First-principles data

| compound | case | method | remark | workfunction [eV] |
|---|---|---|---|---|
| MoReS₄ (molybdenum rhenium sulfide) | neutral Mo vacancy defect (site 1 of 2) in a sheet, 36-site supercell | DFT-LDA | doubtful: a missing or small moment may come from starting with too little spin, or none | 5.09 |
| Sr-Sc-Sn compound SrScSn | film with its surfaces parallel to the (100) planes, around 7 Å in thickness, indices relative to the ordered structure's axes, outermost Sc exchanged for Mn | HSE06 hybrid DFT | - | 3.17 |